With SevenNet-0 (machine-learned potential), we obtain for Cs2AuBr (R-3m, rhombohedral) an incompressibility of 9 GPa.
With hybrid DFT (HSE06), we obtain for BaLaZn2Si2 (P-3m1, trigonal) an incompressibility of 60 GPa.
With DFT (PBEsol), we obtain for MgZn7Ge4 (P-43m) an incompressibility of 69 GPa.
Calculations on SrBiS2Cl (C2/m, monoclinic) with DFT (PBEsol) yield an incompressibility of 29 GPa.
Calculations on chalcopyrite CdSiAs2 (I-42d) with DFT (PBEsol) yield an incompressibility of 67 GPa.
Calculations on KNa3Pt2H4 (P-4m2) with PET-OMAD-S (machine-learned potential) yield an incompressibility of 20 GPa.
With PET-OMAD-S+D3(BJ) (machine-learned potential), we obtain for GeSSe (P21/c) an incompressibility of 22 GPa.
Calculations on BaPt4Au (P-6m2) with hybrid DFT (HSE06) yield an incompressibility of 147 GPa.
With PET-MAD-S 1.6 (machine-learned potential), we obtain for YRhH6 (R-3m, rhombohedral) an incompressibility of 70 GPa.
Calculations on RhNiMg2 (P4/mmm, tetragonal) with DFT (PBEsol) yield an incompressibility of 114 GPa.
With MACE-MPA-0 (machine-learned potential), we obtain for MgPb2SSe2 (P-3m1, trigonal) an incompressibility of 51 GPa.
With PET-OMat-S (machine-learned potential), we obtain for Pb2CaSnTe4 (P2/m) an incompressibility of 40 GPa.